Computed values

When face-centered cubic Ir is calculated with vdW-DF, the density of states within about 0.4 eV of the Fermi level is 0.877 states/eV per atom.

We ran DFT-LDA on rhombohedral Y₄CdAs₄S(112̄0) surface (#160) (6.8 Å thick) and found that its electron affinity is 3.4 eV.

We ran GGA-PBEsol on orthorhombic SnSSe(110) surface (#74) (5.3 Å thick) and found that its ionization energy is 5.7 eV.

We ran SevenNet-0 (machine-learned potential) on rhombohedral TlPb (#166) and found that its formation energy is 0.0 eV/atom.

When trigonal In₂AlAs₂Sb(112̄0) surface (#156) (8.6 Å thick) is calculated with GGA-PBEsol, the ionization energy is 5.0 eV.

When the (001) surface of Ruddlesden-Popper Ba2PbO4 (I4/mmm) (19.9 Å film) is calculated with GGA-PBEsol, the mean distance to the nearest neighbour is 2.290 Å, the distance between the film's outermost nuclei is 17.48 Å and the shortest distance between two atoms is 2.120 Å.

We ran PET-OMat-S (machine-learned potential) on Mn2Co2Al3In (Fmmm) and found that its shear modulus (Hill average) is 62.09 GPa, its Young's modulus (Hill average) is 160.3 GPa, its highest zone-centre vibration of the computed cell is 350.5 cm⁻¹, its energy of mixing from MnCoAl2 and MnCoIn2 in the P4/mmm structure is 85.78 meV/atom, its Poisson's ratio (Hill average) is 0.291 and its longitudinal speed of sound in a polycrystal is 5.622 km/s.

We ran GGA-PBE on a neutral Sc vacancy (site 2 of 2) in LaSc3N4 (Cmmm) (32-atom cell, from the pure elements) and found that its formation energy is 9.2 eV.